Simulation summary

r2SCAN predicts that a (112)-oriented Ru2YB2C surface (I4/mmm, No. 139) has an electron work function of 4.2 eV.
r2SCAN predicts that a (150)-oriented NiWB surface (Cmcm, No. 63) (nonmagnetic calculation) has an electron work function of 4.8 eV.
r2SCAN predicts that a (111)-oriented Zn3V surface (Pm-3m, No. 221) has an electron work function of 4.3 eV.
r2SCAN gives a (112)-oriented CoTa4Si surface (I422, No. 97) (nonmagnetic calculation) an electron work function of 4.1 eV.